Calculated properties

Within PET-OMat-S (machine-learned potential), neutral antisite antimony on the platinum sublattice (Sb_Pt) in half-Heusler YbPtSb (24-atom supercell, referenced to the pure elements) is found to have a defect formation energy of 5.08 eV.
A neutral Nb vacancy in NbFeB4 (P6/mmm) (24-atom cell, from the pure elements) was studied in LDA (remark: doubtful: it includes the strain energy of another functional's geometry), where its defect formation energy equals 4.03 eV.
Within PBEsol, a neutral As vacancy (next to 2 La and 4 Y) in LaY3As4 (Cmmm) (48-atom cell, from the pure elements) is found to have a defect formation energy of 3.10 eV.
Within HSE06, neutral antisite tin on the palladium sublattice (Sn_Pd) (site 1 of 3) in Sr2Pd4Sn3As (P-4m2) (30-atom supercell, referenced to the pure elements) (remark: doubtful: it includes the strain energy of another functional's geometry) is found to have a defect formation energy of 1.17 eV.
Within LDA, a neutral P vacancy in BaCuPS4 (I-4) (28-atom cell, from the pure elements) is found to have a defect formation energy of 1.65 eV.
Within PBEsol, neutral antisite indium on the lanthanum sublattice (In_La) (8-fold site) in La3YIn4 (P4/mmm) (32-atom supercell, referenced to the pure elements) is found to have a defect formation energy of 0.76 eV.
A neutral hydrogen interstitial (H_i) in Zr3ZnIn2 (P4/mmm) (24-atom supercell, referenced to the pure elements) was studied in HSE06 (remark: doubtful: it includes the strain energy of another functional's geometry), where its defect formation energy equals 0.18 eV.
A neutral vacancy on the titanium sublattice (V_Ti) (site 2 of 2) in MgZrTiO5 (Cm) (48-atom supercell, referenced to the pure elements) was studied in r2SCAN+D3(BJ) (remark: doubtful: it includes the strain energy of another functional's geometry), where its defect formation energy equals 13.29 eV.
A neutral vacancy on the titanium sublattice (V_Ti) (site 1 of 3) in Ti5Ru6Al (Immm) (24-atom supercell, referenced to the pure elements) was studied in HSE06 (remark: doubtful: it includes the strain energy of another functional's geometry), where its defect formation energy equals 6.21 eV.
A neutral I-on-Te antisite in BaTeI (C2/m) (30-atom cell, from the pure elements) was studied in PBEsol, where its defect formation energy equals -0.72 eV.
Neutral antisite iron on the manganese sublattice (Fe_Mn) in MnFeGa2 (P4/mmm) (32-atom supercell, referenced to the pure elements) was studied in PET-OMat-S (machine-learned potential), where its defect formation energy equals 0.27 eV.
A neutral vacancy on the potassium sublattice (V_K) (10-fold site) in K2P3 (Fddd) (40-atom cell, K-rich growth conditions) was studied in LDA (remark: doubtful: it includes the strain energy of another functional's geometry), where its defect formation energy equals 2.36 eV.
A neutral vacancy on the hydrogen sublattice (V_H) (site 1 of 2) in CaP2O4H4 (C2/c) (66-atom supercell, referenced to the pure elements) was studied in vdW-DF-C09 (remark: doubtful: it includes the strain energy of another functional's geometry), where its defect formation energy equals 1.60 eV.
Within r²SCAN, a neutral vacancy on the aluminum sublattice (V_Al) in Pt5AlSn (P4/mmm) (28-atom supercell, referenced to the pure elements) is found to have a defect formation energy of 4.60 eV.
Within HSE06, a neutral vacancy on the bismuth sublattice (V_Bi) in Sc5Ni2Bi (I4/mcm) (32-atom supercell, referenced to the pure elements) (remark: doubtful: it includes the strain energy of another functional's geometry) is found to have a defect formation energy of 2.83 eV.
Neutral antisite aluminum on the indium sublattice (Al_In) in ordered In0.25Al0.75N (Amm2) (32-atom supercell, referenced to the pure elements) was studied in r²SCAN, where its defect formation energy equals -3.63 eV.